Hf3Zr3VBi2 (space group P31m), neutral Zr vacancy, 27-atom cell / r2SCAN (remark: doubtful: the average over energy may be far from the value at the Fermi level itself, and can even change the other way) / near-Fermi-level density of states (DOS, window half-width ≈ 0.4 eV) 0.763 states/eV per atom
dimolybdenum carbide (space group P$\bar{3}$1m) / r²SCAN-L / near-Fermi-level density of states (DOS, window half-width ≈ 0.4 eV) 0.699 states/eV per atom
face-centered cubic cobalt, Hf$_{Co}$, Hf doping level: 3.7% / v2-sregTM / near-Fermi-level density of states (DOS, window half-width ≈ 0.4 eV) 0.951 states/eV per atom / spin polarisation near the Fermi level -66.81 % / cell spin magnetic moment 43.3 μ_B / max. atomic spin moment m$_{s}$ 1.831 μ_B
SrPdRhGe2 (space group P4/nmm) / r²SCAN+SOC / near-Fermi-level density of states (DOS, window half-width ≈ 0.4 eV) 0.415 states/eV per atom
Pt7Cu5 (space group P4mm), Ni substituting for Pt (site 4 of 7), 14.3% Ni / HSE06 / near-Fermi-level density of states (DOS, window half-width ≈ 0.4 eV) 0.459 states/eV per atom / spin polarisation near the Fermi level -10.49 % / cell spin magnetic moment 1.599 μ_B / max. atomic spin moment m$_{s}$ 1.182 μ_B
Cu6Zn5Al (space group C2/m), Mn substituting for Cu (next to 1 Al and 7 Zn), 1 in 18 / r2SCAN / near-Fermi-level density of states (DOS, window half-width ≈ 0.4 eV) 0.228 states/eV per atom / spin polarisation near the Fermi level -3.95 % / cell spin magnetic moment 4.021 μ_B / max. atomic spin moment m$_{s}$ 3.874 μ_B
Ti$_{5}$O (space group C2/c), neutral V$_{O}$, 36-atom supercell / r2SCAN / near-Fermi-level density of states (DOS, window half-width ≈ 0.4 eV) 0.828 states/eV per atom
Pd$_{3}$Pt$_{2}$NiGe$_{3}$ (space group Pm), Si$_{Pt}$ (4-fold site), site fraction 1/8 / TM / near-Fermi-level density of states (DOS, window half-width ≈ 0.4 eV) 0.283 states/eV per atom